Vanadium (V, which isn't a vacancy) on Hf's site in 1T-HfS2 in P-3m1 was studied in r²SCAN+rVV10, where its nearest-neighbour distance d_NN of V (neighbour: S), charge +1 equals 2.25 Å, its displacement of V from the lattice site in charge state +1 equals 0.31 Å, its nearest-neighbour distance d_NN of V (neighbour: S), charge 0 equals 2.30 Å, its displacement of V from the lattice site in charge state 0 equals 0.13 Å, its nearest-neighbour distance d_NN of V (neighbour: S), charge -1 equals 2.46 Å and its displacement of V from the lattice site in charge state -1 equals 0.01 Å.
Vanadium at the Sb position in stibnite (Sb2S3) (Wyckoff 4c, CN = 5 (S), d_avg = 2.70 Å) was studied in HSE06, where its nearest-neighbour distance d_NN of V (neighbour: S), charge +2 equals 2.05 Å, its displacement of V from the lattice site in charge state +2 equals 0.75 Å, its nearest-neighbour distance d_NN of V (neighbour: S), charge +1 equals 2.08 Å, its displacement of V from the lattice site in charge state +1 equals 0.74 Å, its nearest-neighbour distance d_NN of V (neighbour: S), charge 0 equals 2.35 Å and its displacement of V from the lattice site in charge state 0 equals 0.34 Å.